SrNiF5 (space group C2/c) / r2SCAN+U / T_MFA 176 K / Curie-Weiss temperature θ_CW -174 K / spin-wave bandwidth 92 meV / maximum magnon velocity v_max 55 km s⁻¹